Q: What does DD-PBE0 on HSE06 geometries give for Sn on Ga's site next to a vacancy of Ga in zinc-blende GaAs (F-43m) (charge -1, spin 1/2, about C1 symmetry, nucleus: As with 3 Ga at 2.42 to 2.45 Å, 3.65 Å from the atom with the most spin) (remark: probably depends on the cell's size; sensitive to the k-mesh; the isotropic part lacks core polarization)?
A: The ⁷⁵As isotropic hfcc is 104 MHz and the ⁷⁵As dipolar hyperfine coupling A_dip (A∥ = A_iso + 2A_dip) is 18.9 MHz.